Simulation summary

Q: What does transition-state theory on HSE06-D3(BJ)//r2SCAN+rVV10 give for the etch step (*Ge)2(*GeBr)GeBr + H2O(g) → (*Ge)2GeBr(OH) + *GeHBr (H2O breaking the Ge-Ge dimer bond) on Br-terminated Ge(100)-(2×1) (one Br per dimer atom) (supercell cross-section 1.28 nm²) (remark: r2SCAN+rVV10 missed its lab check on barriers)?
A: The log10 of the rate of crossing the barrier in s⁻¹ (from the gas at 1 Torr, per free site, 25 °C) is -21.2, the log10 of the rate of crossing the barrier in s⁻¹ (from the gas at 1 Torr, per free site, 250 °C) is -11.3, the log10 of the rate of crossing the barrier in s⁻¹ (from the gas at 1 Torr, per free site, 600 °C) is -5.9, the log10 of the rate constant of crossing the barrier in s⁻¹ (from the adsorbed state, 25 °C) is -17.3, the log10 of the rate constant of crossing the barrier in s⁻¹ (from the adsorbed state, 250 °C) is -4.7 and the log10 of the rate constant of crossing the barrier in s⁻¹ (from the adsorbed state, 600 °C) is 2.0.